{"formula": "B2 CoFe", "sg": "No. 221", "case": "(110) slab, 9.9-Å-thick slab", "xc": "PBEsol", "work function [eV]": 5.00}